DFT results

| formula | symmetry | method | remark | formation energy [eV/atom] |
|---|---|---|---|---|
| Ga4SiO8 | C2/m | RPBE | doubtful: it includes the strain energy of another functional's geometry | -1.72 |